{"formula": "BeAg2GeTe4", "sg": "I-42m", "xc": "r2SCAN meta-GGA", "volume [Å³/atom]": 28.9}
{"formula": "HfZrN", "sg": "P3m1, trigonal", "xc": "HSE06 hybrid DFT", "volume [Å³/atom]": 15.9}